## H_i in amorphous InGaZnO4 with a low mass density of 4.75 g/cm³, site mean
HSE06 results
remark: a learned potential made the glass; not checked against measurements; the RPA puts such levels lower in energy
position of the (+1/-1) defect level below the bottom of the conduction band (hydride centres only in the -1 state): -0.57 eV